First-principles data

heavily doped AlSb (F-43m) with 3.12% substitution of Sb by Ge ([Ge] = 5.4×10²⁰ cm⁻³) (without spin-orbit coupling, r2SCAN+rVV10 cell size and shape kept as before doping, periodically spaced neutral dopants) was studied in LAK on r2SCAN geometries (remark: not checked against measurements), where its hole–dopant scattering potential (rms matrix element × cell volume) for states 0.51 Å⁻¹ apart and 0.21 eV from the band edge equals 39 eV Å³.